DFT results

Crystal  Symmetry  Theory  Result
Mg2PN3  Cmc21  r2SCAN+rVV10  density 3.14 g/cm³; energy above competing phases -247 meV/atom; cohesive energy 4.77 eV/atom
Fe6CoGe  R-3m  DFT (r2SCAN)  density 8.21 g/cm³; energy above competing phases 27 meV/atom; cohesive energy 4.65 eV/atom; states at Fermi level 0.46 per eV per atom
Li2BaMg2Ge2  R-3m  r2SCAN+rVV10  density 3.63 g/cm³; energy above competing phases -6 meV/atom; cohesive energy 2.97 eV/atom; states at Fermi level 0.06 per eV per atom
GdMoB4  Pbam  DFT (r2SCAN)  density 7.64 g/cm³; energy above competing phases -33 meV/atom; cohesive energy 6.36 eV/atom
Gd2RhAl6Si4  R-3m  DFT (r2SCAN)  density 4.55 g/cm³; energy above competing phases 6 meV/atom; cohesive energy 4.65 eV/atom; states at Fermi level 0.26 per eV per atom
orthorhombic ZnGeN2  Pna21  r2SCAN+rVV10  density 6.12 g/cm³; energy above competing phases -235 meV/atom; cohesive energy 4.23 eV/atom
Li2BaPt  R3m  DFT (r2SCAN)  density 5.87 g/cm³; energy above competing phases 36 meV/atom; cohesive energy 3.18 eV/atom; states at Fermi level 0.27 per eV per atom
Mg3HgTe4  P-43m  r2SCAN+rVV10  density 4.83 g/cm³; energy above competing phases 10 meV/atom; cohesive energy 2.81 eV/atom